## MoPt₅ (space group Cmmm, no. 65)
SOGGA11 results
energy of formation: -0.22 eV/atom

## Na₄Ba₃SrAs₄ (space group P4̄3m, no. 215)
r²SCAN results
energy of formation: -1.03 eV/atom

## La4Ga2Al (space group R-3m)
r2SCAN+SOC results
energy of formation: -0.44 eV/atom

## Be₃Zn₃S₄Te₂ (space group P3m1, no. 156)
HSE06 results
remark: doubtful: it includes the strain energy of another functional's geometry
energy of formation: -0.81 eV/atom

## ScAt₃ (space group Cmcm, no. 63)
rVV10 results
energy of formation: -1.12 eV/atom

## Sc6SnSi2Te3 (space group C2/m)
OFR2 results
energy of formation: -1.00 eV/atom

## TiIr2 (space group Cmmm)
GGA-PBEsol results
energy of formation: -0.79 eV/atom

## Ba₂Sb₂O₇ (space group Imma, no. 74)
MACE-MPA-0 (machine-learned potential) results
energy of formation: -2.19 eV/atom

## ZnO (space group R3m, no. 160)
MACE-MPA-0 (machine-learned potential) results
energy of formation: -1.57 eV/atom
measured: ZnO (hexagonal, P63mc): formation enthalpy -350.5 kJ/mol (298 K)

## Sr₃La₄O₉ (space group R32, no. 155)
r2SCAN+D4 results
remark: doubtful: it includes the strain energy of another functional's geometry
energy of formation: -3.35 eV/atom

## ordered Rb₀.₅K₁.₅Se (space group P4̄m2, no. 115)
r²SCAN results
energy of formation: -1.28 eV/atom

## Zr₂Ir₃In₂ (space group R3̄m, no. 166)
LDA results
remark: doubtful: it includes the strain energy of another functional's geometry
energy of formation: -0.63 eV/atom

## SrAl₂O₄ (space group C2, no. 5)
LDA results
remark: doubtful: it includes the strain energy of another functional's geometry
energy of formation: -3.32 eV/atom
measured: SrAl2O4 (α, P21): formation enthalpy -2338.9 kJ/mol (298 K)

## Ag4Cd (space group Immm)
GGA-PBEsol results
energy of formation: -0.04 eV/atom

## HfMo2C3 (space group P-3m1)
r²SCAN results
energy of formation: -0.33 eV/atom

## HfInSeS (space group R3m, no. 160)
HSE06 results
energy of formation: -1.13 eV/atom

## Cs4Sr4P2BiAs (space group I4mm)
r2SCAN+D3(BJ) results
energy of formation: -0.94 eV/atom

## IrAl₃ (space group Pm3̄n, no. 223)
SevenNet-0 (machine-learned potential) results
energy of formation: -0.62 eV/atom

## Au₄SnGe₃As₄ (space group P1, no. 1)
SevenNet-l3i5 (machine-learned potential) results
energy of formation: -0.04 eV/atom

## CuSbS (space group Pnma, no. 62)
PET-OMAD-S (machine-learned potential) results
energy of formation: -0.16 eV/atom

## Na₂MnSnI₆ (space group R3, no. 146)
r²SCAN results
energy of formation: -1.11 eV/atom

## V3W2 (space group R-3m)
RPA@r2SCAN results
energy of formation: -0.04 eV/atom

## Pt₂CuIn (space group P4/mmm, no. 123)
PET-OMat-S (machine-learned potential) results
energy of formation: -0.37 eV/atom

## Zr₂Pt₂PbSi (space group R3m, no. 160)
LDA results
remark: doubtful: it includes the strain energy of another functional's geometry
energy of formation: -0.90 eV/atom

## Hf₄Al₂CB (space group P3̄m1, no. 164)
r2SCAN+rVV10 results
remark: doubtful: it includes the strain energy of another functional's geometry
energy of formation: -0.61 eV/atom

## LiMgRhH6 (space group F-43m)
r2SCAN+SOC results
energy of formation: -0.41 eV/atom

## Ta3Ru (space group Immm)
HSE06 results
remark: doubtful: it includes the strain energy of another functional's geometry
energy of formation: -0.36 eV/atom

## SrAgZn (space group Imm2, no. 44)
PET-OMAD-S (machine-learned potential) results
energy of formation: -0.25 eV/atom

## RuAl₃ (space group C2/c, no. 15)
PET-OMAD-S (machine-learned potential) results
energy of formation: -0.40 eV/atom

## ordered In₀.₄Al₀.₆P (space group Imm2, no. 44)
r²SCAN results
energy of formation: -0.59 eV/atom

## Mg₄NbSO₄ (space group I4/m, no. 87)
HSE06 results
energy of formation: -1.95 eV/atom

## ilmenite-type ZnSiO3 (space group R-3)
r2SCAN+D3(BJ)-ATM results
remark: doubtful: it includes the strain energy of another functional's geometry
energy of formation: -2.41 eV/atom
measured: ZnSiO3 (phase not stated): formation enthalpy -1260 kJ/mol (298 K)